According to PBEsol ΔSCF on r2SCAN+rVV10 geometries, a surface Ti atom (bonded to 5 N, and to Zn of the adsorbate; level with the adsorbate-free surface's top heavy atom; one of 2 alike) beside the adsorbed product of the step ZnEt2 → ZnEt* + Et* on clean TiN(100) (coverage 0.86 per nm²) (remark: its lab check passed, but had no case like this; the product may have lower forms) has a core-level Ti 2p3/2 binding-energy shift (relative to the substrate's own line) of -0.07 eV. At the r2SCAN ΔSCF on r2SCAN+rVV10 geometries level, a surface Ti atom (bonded to 8 Si, and to Cl of the adsorbate; 0.1 Å above the adsorbate-free surface's top heavy atom; one of 2 alike) beside reacted MoOCl4 (split into Cl2Mo (on Si and Ti), O (on Si and Ti) and 2 × Cl (on Ti)) on clean (001)-oriented C54 TiSi$_2$ surface (coverage 0.64 per nm²) (remark: its lab check passed, but had no case like this; the thin slab distorts; the surface is metastable, as it has a lower form; other products may be lower) shows a core-level Ti 2p3/2 binding-energy shift (relative to the substrate's own line) of 0.89 eV, an initial-state part of the Ti 2p3/2 shift (relative to the substrate's own line) of 1.12 eV and a final-state (screening) part of the Ti 2p3/2 shift (relative to the substrate's own line) of -0.23 eV.